| formula | symmetry | system | functional | density of states N(E) averaged over approximately E_F ± 0.2 eV [states/eV per atom] |
|---|---|---|---|---|
| CuAl5 | Pmmm | on the lattice of AgAl5 | DFT-LDA | 0.376 |